First-principles data

Hf$_{3}$Sc$_{13}$ (Amm2) / r²SCAN / number of electrons per f.u. not assigned to any atom: 0.51
Al$_{4}$CuPdCa$_{2}$ (Amm2) / r²SCAN / second-order elastic constant C$_{11}$: 124 GPa / second-order elastic constant C$_{12}$: 57.1 GPa / second-order elastic constant C$_{13}$: 22.7 GPa / second-order elastic constant C$_{22}$: 146 GPa / second-order elastic constant C$_{23}$: 39.1 GPa / second-order elastic constant C$_{33}$: 75.7 GPa
Al$_{8}$Cu$_{3}$Y$_{3}$ (Immm) / r²SCAN / absorption cross section per unit volume of a small sphere in water from 400 to 700 nm: 11 μm²/μm³ / absorption cross section per unit volume of a small sphere in water from 700 to 1350 nm: 4.6 μm²/μm³
W3Fe3C (Fd-3m) / r²SCAN / W 5d orbital occupancy per atom: 5.0 / occupied W 5d band center relative to the Fermi level: -3.27 eV / Fe 3d orbital occupancy per atom: 6.7 / occupied Fe 3d band center relative to the Fermi level: -2.87 eV / C 2p orbital occupancy per atom: 3.3 / occupied C 2p band center relative to the Fermi level: -5.71 eV
L12 TiPd3 (Pm-3m) / r²SCAN / second-order elastic constant C$_{11}$: 286 GPa / second-order elastic constant C$_{12}$: 155 GPa / second-order elastic constant C$_{44}$: 117 GPa
Cr3C (Pnma) / r²SCAN + SOC / magnetocrystalline anisotropy coefficient: 0.11 MJ/m³ / E$_{MAE}$: 0.0088 meV per magnetic atom
PuRb$_{3}$F$_{6}$ (C2) / r²SCAN / density of states effective mass for electrons: 24 mₑ / N$_{C}$ (300 K): 2.9e+21 cm^-3 / gap to the next-higher conduction band in the same spin channel: 0.03 eV / opposite-spin CB edge relative to the overall CB minimum: 0.35 eV / hole density-of-states effective mass: 28 mₑ / hole effective density of states (Nv) at 300 K: 3.7e+21 cm^-3
Mg3NiPd2 (P4/mmm) / r²SCAN / wavelength at the reflectance minimum: 460 nm / reflectance at the dip: 50 %